First-principles data

| formula | system | functional | remark | initial-state chemical shift of the O 1s binding energy from its mean in the defect-free film [eV] | defect-induced initial-state shift in the O 1s binding energy of the same atom [eV] |
|---|---|---|---|---|---|
| glassy InGaZnO4 | O atom (bonded to 1 Ga and 2 Zn; 3.88 Å from the defect) at an O vacancy holding one H (charge -1; as H on metal; the missing O was bonded to 1 In and 3 Zn; nearest metals In at 1.4 Å, Zn at 2.2 Å, Zn at 2.4 Å, Zn at 3.0 Å and In at 3.2 Å) | r2SCAN | not checked against measurements; a learned potential made the glass; metals trap two of the electrons, and in HSE06 such forms are almost never as stable as charge +1; includes a lasting rearrangement of the glass; without the cell's charged background, about 0.2 eV higher per unit of positive charge; with the core hole its sign may differ | -0.51 | -0.23 |